When an O atom (bonded to 3 In; 2.91 Å from the defect) at interstitial H (charge -1; as H on metal; nearest metals Zn at 1.8 Å, In at 1.9 Å, Zn at 3.0 Å, Zn at 3.1 Å and In at 3.2 Å) in amorphous oxide with a metal composition of In:Ga:Zn = 4:2:3 is calculated with r2SCAN meta-GGA (remark: such values missed their lab check; a learned potential made the glass; usually not the lowest form at this charge), the ¹⁷O quadrupolar coupling constant C_Q is 3.79 MHz and the η (EFG) is 0.42. When an O atom (bonded to 1 Ga and 3 Zn; 2.32 Å from the defect) at interstitial H (charge -1; as a hydroxyl; nearest metals Zn at 2.2 Å, In at 2.5 Å, In at 2.6 Å, Ga at 2.7 Å and Zn at 2.7 Å) in amorphous In-Ga-Zn oxide (In:Ga:Zn = 2:2:1) is calculated with LAK on r²SCAN geometries (remark: such values missed their lab check; a learned potential made the glass; metals trap two of the electrons, and in HSE06 such forms are almost never as stable as charge +1; includes a lasting rearrangement of the glass), the ¹⁷O quadrupolar coupling constant C_Q is -1.96 MHz.